Calculated properties

Task: estimate the r2SCAN+rVV10 result for an N atom (in C9H24N3Zr; bonded to 2 C and Zr; N-C 1.45 to 1.46 Å, N-Zr 2.07 Å) of the adsorbed product of the step O-H* + Zr(NEtMe)4 → O-Zr(NEtMe)3* + HNEtMe on amorphous Ta2O5 with a surface OH density of 4.7 nm⁻² (adsorbed at a surface density of 0.79 × 10¹⁴ per cm²) (remark: one small patch, and a learned potential made the glass; the surface is metastable, as it has a lower form; the product may have lower forms).
Answer: z − z(top heavy atom of the adsorbate-free surface) 1.7 Å

Q: What does r2SCAN+rVV10 give for an F atom (bonded to C; F-C 1.36 Å) of intact adsorbed hexafluorobutadiene on bare monoclinic ZrO2(-111) (coverage 0.75 per nm²) (remark: at best metastable, as a reacted form is lower)?
A: The z − z(top heavy atom of the adsorbate-free surface) is 2.2 Å.

Task: estimate the r2SCAN+rVV10 result for a Xe atom (no bond to the surface) of reacted XeF2 (split into Xe (with no bond to the surface) and 2 × F (on La)) on hydroxylated hexagonal La2O3(0001), with 10.0 OH per nm² (coverage 0.83 per nm²) (remark: one of several forms of this termination; the surface is metastable, as it has a lower form; other products may be lower).
Answer: z − z(top heavy atom of the adsorbate-free surface) 2.3 Å

Task: estimate the r2SCAN+rVV10 result for a Cl atom (in Cl2MoO; bonded to Mo, and to Ti of the surface; Cl-Mo 2.44 Å, Cl-surface Ti 2.58 Å) of reacted MoOCl4 (split into Cl2Mo (on Si and Ti), O (on Si and Ti) and 2 × Cl (on Ti)) on bare (001) surface of C54-TiSi2 (adsorbed at a surface density of 0.64 × 10¹⁴ per cm²) (remark: the thin slab distorts; the surface is metastable, as it has a lower form; other products may be lower).
Answer: z − z(top heavy atom of the adsorbate-free surface) 2.5 Å

Task: estimate the r2SCAN+rVV10 result for a Zr atom (in C9H17N2Zr; bonded to 2 N and 5 C, and to 2 O of the surface) of the adsorbed product of the step O-H* + ZrCp(NMe2)3 → O-Zr(C5H5)(NMe2)2* + HNMe2 on hydroxylated w-ZnO(0001) with a bridging OH coverage of 5.6 nm⁻² (adsorbed at a surface density of 0.92 × 10¹⁴ per cm²) (remark: the slab has an unscreened polarization field; the product may have lower forms).
Answer: z − z(top heavy atom of the adsorbate-free surface) 1.6 Å

Q: What does r2SCAN+rVV10 give for an O atom (in C6O5W; bonded to C, and to Al of the surface; O-C 1.28 Å, O-surface Al 1.90 Å) of reacted W(CO)6 (split into C6O5W (on Al and N) and O (on Al)) on clean (10-10)-oriented AlN surface (adsorbed at a surface density of 1.08 × 10¹⁴ per cm²) (remark: other products may be lower)?
A: The z − z(top heavy atom of the adsorbate-free surface) is 1.5 Å.

Q: What does r2SCAN+rVV10 give for a Xe atom (no bond to the surface) of reacted XeF2 (split into Xe (with no bond to the surface) and 2 × F (on Ti)) on fully NH-covered TiN(111), with NH on the N sites that continue the bulk lattice (adsorbed at a surface density of 1.08 × 10¹⁴ per cm²) (remark: an idealized termination; other products may be lower)?
A: The z − z(top heavy atom of the adsorbate-free surface) is 3.7 Å.

Q: What does r2SCAN+rVV10 give for a Cl atom (in Cl2OS; bonded to S; Cl-S 2.43 Å) of reacted SOCl2 (turned into CH3Cl2OS (with CH3 from the slab, on Si)) on α-cristobalite SiO2 (101) with a trimethylsiloxy grafting density of 2.4 nm⁻² and a surface OH density of 2.4 nm⁻² (adsorbed at a surface density of 0.61 × 10¹⁴ per cm²) (remark: one of several forms of this termination; other products may be lower)?
A: The z − z(top heavy atom of the adsorbate-free surface) is 1.0 Å.

Task: estimate the r2SCAN+rVV10 result for a Cl atom (in Cl4Si2; bonded to Si, and to Si of the surface; Cl-Si 2.41 Å, Cl-surface Si 2.15 Å; one of 2 alike) of reacted Si2Cl6 (split into Cl4Si2 (on N and Si) and 2 × Cl (on Si)) on bare β-Si3N4(0001) (coverage 0.67 per nm²) (remark: the surface is metastable, as it has a lower form; other products may be lower).
Answer: z − z(top heavy atom of the adsorbate-free surface) 1.5 Å

Task: estimate the r2SCAN+rVV10 result for a C atom (in a molecule with no bond to the surface; bonded to N and 2 C; C-N 1.36 Å, C-C 1.40 to 1.41 Å) of intact adsorbed benzotriazole on H-covered Ru(0001) (θ = 1 ML, fcc sites) (adsorbed at a surface density of 0.99 × 10¹⁴ per cm²).
Answer: z − z(top heavy atom of the adsorbate-free surface) 3.7 Å

Q: What does r2SCAN+rVV10 give for a Cl atom (bonded to 2 Hf of the surface; Cl-surface Hf 2.54 to 2.76 Å) of reacted Si2Cl6 (split into Cl4Si2 (on O) and 2 × Cl (on Hf)) on bare monoclinic HfO2(001) (coverage 0.95 per nm²) (remark: the surface is metastable, as it has a lower form; other products may be lower)?
A: The z − z(top heavy atom of the adsorbate-free surface) is 0.8 Å.